formula & case & functional & remark & harmonic wavenumber [cm⁻¹] \\
\hline
α-cristobalite SiO2(101) with 4.9 single silanols per nm² & loss peak (mostly the O-H stretch of weakly hydrogen-bonded OH bonded to Si; the higher in wavenumber of 2 such) in the infrared difference spectrum (after less before, reacting groups only, field normal to the surface, 20 cm-1 line width) of the step O-HfCl3* + O → O-HfOCl2* + Cl (earlier: HfCl4 binds at O-H and loses Cl as HCl), 1.6 nm² cell & r2SCAN+rVV10 & such values missed their lab check in r2SCAN+rVV10; the product may have lower forms & 3777 \\